We ran HISS on HfW3C2N2 (R-3m) and found that its volume is 10 Å³ per atom.
We ran vdW-DF-C09 on RuCoSi (P4/nmm) and found that its net magnetic moment is 0.0 μB per atom.
We ran DFT-HSE06 on Y2SbO2 (I4/mmm) (remark: doubtful: it includes the strain energy of another functional's geometry) and found that its formation energy is -2.9 eV per atom.
We ran SevenNet-0 (machine-learned potential) on Y2O3 (R-3c) and found that its energy relative to the Ia-3 structure is 49.71 meV/atom.